Simulation summary

At the rev-vdW-DF2 level, Nb_6 cluster on α-cristobalite SiO2(101) with 4.9 single silanols per nm² (most stable cluster geometry obtained, surface reaction not included) (remark: the same calculation in r2SCAN+rVV10 missed its lab check; rests on an intact structure that is metastable against reacting with the surface; the program warned about an electronic state) shows an E_b/n relative to isolated gas-phase atoms (positive = bound) of 4.79 eV.
At the r²SCAN+rVV10 level, the band of the bend of OH bonded to Hf (mixed with the Hf-O stretch of OH bonded to Hf; bend of OH bonded to two Hf; one mode per cell) at the reacting site before the step O-H* + SiMe3(NMe2) → O-SiMe3* + HNMe2 on a-HfO2 (6.7 OH/nm²) (slab model with a cell area of 1.2 nm²) (remark: one small patch, and a learned potential made the glass; less sure, as it couples to atoms that were held) shows a weight of the assigned motion in the band of 39 %.
At the hybrid DFT (HSE06) level, a C dangling bond (backed by three C, a C on a Si site of the top layer) with As in place of the C near the interface of SiO2 on the polar faces of 4H-SiC (model 4) (1.1 Å deep in 4H-SiC, interface 1, Si-face (0001) 4H-SiC/SiO2) (remark: one site in one model; this method missed its lab check) shows a thermodynamic charge-state transition energy (+1/0) measured from the valence band top of 4H-SiC of 0.16 eV.
According to HISS, F in an interstitial position paired with C on the Si site in 4H-silicon carbide (hexagonal Si site, spin moment 0 μB in charge state +1 and 1 μB in charge state 0) (remark: one charge is never the lowest (negative U); such values missed their lab check) has a vertical emission energy for radiative capture of an electron by the defect in charge state +1 of 0.77 eV, a vertical photoionisation energy for electron release from charge state 0 of 2.24 eV, a vertical transition energy for radiative hole capture, initial charge state 0 of 1.44 eV and an E_abs for hole photoemission to the valence band from q = +1 (vertical) of 2.92 eV.
According to hybrid DFT (HSE06), a N-for-O substitution paired with an Ag-for-Zn substitution in wurtzite zinc(II) oxide in P63mc (charge +1, spin 1/2, about Cs symmetry, nucleus: O with 4 Zn at 1.95 to 1.99 Å, 4.78 Å from the atom with the most spin, mean of 2 alike) (remark: this charge is never the stable one; the ground state is unsure) has an integrated p spin density inside the atomic PAW sphere of -0.013 electrons.
According to r²SCAN-D4//rev-vdW-DF2, Fe2(CO)6(Se2)(cr) (crystal of discrete molecules packed in P-1, 2 f.u. in the primitive cell) (remark: the same calculation in rev-vdW-DF2 missed its lab check on differences between like compounds) has an electronic sublimation energy (no vibrational corrections) of 91.1 kJ/mol, a ΔH_subl at T = 298 K of 86.4 kJ/mol and a ΔE_disp (D4 part of the static sublimation energy) of 57.6 kJ/mol.
According to ωB97M-V//ωB97X-D3(BJ), the gas-phase protolysis Cu(dmap)2 + CH3OH → Cu(CH3O)(dmap) + Hdmap (Hdmap: 1-dimethylamino-2-propanol, dmap: 1-dimethylamino-2-propoxide) (remark: this method missed its lab check on transition metals' reaction enthalpies) has an enthalpy of reaction at 298 K of 92.0 kJ/mol, a Δ_rG(100 °C, 1 bar) of 72.3 kJ/mol, a Δ_rG(200 °C, 1 bar) of 67.3 kJ/mol, a Δ_rG(300 °C, 1 bar) of 62.4 kJ/mol and a Δ_rG(400 °C, 1 bar) of 57.6 kJ/mol.
According to r²SCAN on PBEsol geometries, Sn randomly substituted for Si in TiSi2 (titanium disilicide) in Fddd (6.2 defects per 100 lattice sites, i.e. 9% of the Si sublattice) has a rough proportion of the projected density of states (PDOS) at the Fermi energy due to titanium of 80 %, a rough proportion of the projected density of states (PDOS) at the Fermi energy due to silicon of 15 % and a rough proportion of the projected density of states (PDOS) at the Fermi energy due to tin of 5 %.
According to r²SCAN with semicore states, an O atom (bonded to 4 Zn at 1.88 to 2.03 Å) in amorphous In-Zn mixed oxide with a molar In-to-Zn ratio of 1:5 (defect-free, melt-quenched sample 4) (remark: such values missed their lab check; a learned potential made the glass) has a C_Q(¹⁷O) of -1.51 MHz.
At the r²SCAN+rVV10 level, an adsorbed manganese cluster of 6 atoms on single-layer MoTe2 (most stable cluster geometry obtained, surface reaction not included) (remark: this method missed its lab check; an atom lies within the surface; includes the cost of raising sunken adatoms to the surface; rests on an intact structure that is metastable against reacting with the surface; its magnetic state differs between methods) shows an E_b/n relative to isolated adatoms (positive = attractive) of -0.69 eV and an energy required to detach a single atom from the cluster onto the bare surface as an isolated adatom of -0.32 eV.
According to optB88-vdW//rev-vdW-DF2, the dissociation of adsorbed N2H4 into NH2NH* and H* on Ru(0001) bearing 1.3 2,4-dimethylpentadienyl per nm² (1.59 nm² cell, dmpd: 2,4-dimethylpentadienyl) (remark: not checked against measurements) has a reaction energy relative to isolated adsorbed species, without coadsorbate interactions of -0.65 eV.
According to LAK on r²SCAN geometries, an O atom (bonded to 2 In and 2 Zn; 3.62 Å from the defect) at an O vacancy (charge 0; the missing O was bonded to 2 In and 1 Zn; nearest metals In at 1.7 Å, In at 2.2 Å, Zn at 2.4 Å, In at 3.0 Å and In at 3.1 Å) in a-In–Ga–Zn–O with cation ratio In:Ga:Zn = 2:1:3 (remark: such values missed their lab check; a learned potential made the glass) has a C_Q(¹⁷O) of 2.84 MHz.
According to DFT (r2SCAN), a Ge_2Si≡Ge• centre near the interface of SiO2 on relaxed Si0.25Ge0.75(001) (0.5 Å into the Si0.25Ge0.75 from interface 2, total charge 0, reaction: Ge• + NH3 → Ge-NH2 + H) (remark: one path at one site in one model; the bonds that change differ from those named; the released atom ends up bonded, not free; not checked against measurements) has an E_a,rev of 0.41 eV.
At the ωB97X-D3(BJ) level, the product complex of the gas-phase ligand exchange Ni(CH2CHCH2)2 + GeH4 → NiH(CH2CHCH2) + GeH3CH2CHCH2 (singlet) shows a relative entropy at 298 K and 1 bar (vs. separated reactants) of -134.6 J/(mol K), a C–H bond length (additional bond between the reactants) of 2.24 Å, a Mayer bond order for the additional inter-reactant C-H bond of 0.15 and a q_Hirshfeld (first reactant fragment) of 0.00 e.
At the rev-vdW-DF2//r²SCAN+rVV10 level, a neutral S atom on As's site in clean GaAs(111)B(2×2) slab (1.66 nm² simulation cell) (remark: r2SCAN+rVV10 missed its lab check; includes a rearrangement of the surface; its electronic state is in doubt) shows an E_seg (atomic layer 5 → 3, negative if favorable) of -0.05 eV.
At the G0W0@ωB97X-D3(BJ)//ωB97X-D3(BJ) level, gaseous ClO (name: chlorine monoxide) (remark: not checked against measurements) shows an ionisation energy of occupied level 7, counted from the highest, degenerate levels grouped of 16.6 eV, an ionisation energy of occupied level 8, counted from the highest, degenerate levels grouped of 17.1 eV, an ionisation energy of occupied level 9, counted from the highest, degenerate levels grouped of 24.3 eV, an ionisation energy of occupied level 10, counted from the highest, degenerate levels grouped of 25.3 eV, an ionisation energy of occupied level 11, counted from the highest, degenerate levels grouped of 32.9 eV and an ionisation energy of occupied level 12, counted from the highest, degenerate levels grouped of 34.1 eV.